Simulation summary

compound & space group & case & functional & remark & result \\
\hline
CuBa2Si3(20-21) slab & P6/mmm & - & r2SCAN meta-GGA & on (20−21), nearest to Ba and Si & NH3 dissociation barrier starting from the gas-phase molecule at the r2SCAN level 0.21 eV; dissociation barrier of adsorbed NH3 (r2SCAN) 0.84 eV; r²SCAN transition state energy for dissociative chemisorption of NH3 0.21 eV; r2SCAN energy of NH3 fragments coadsorbed on neighboring sites -0.77 eV \\
hafnium disulphide & P-3m1 & point defect P(S) & the study of a defect (r2SCAN+rVV10, along one configuration coordinate) & - & width of the acceptor-related luminescence band at room temperature 0.39 eV; Huang-Rhys factor of the defect 19.3 \\